Computed values

Q: What does DFT-HSE06 give for Ba₂PSb₂Sc₂(100) surface (I4/mmm, #139) (9.8 Å thin film) (remark: doubtful: it includes the strain energy of another functional's geometry)?
A: The surface formation energy is 0.61 J m-2.

Q: What does MACE-MPA-0 (machine-learned potential) give for Cu₂GeSe₂Te(100) surface (Imm2, #44) (8.1 Å thin film)?
A: The surface formation energy is 0.27 J m-2.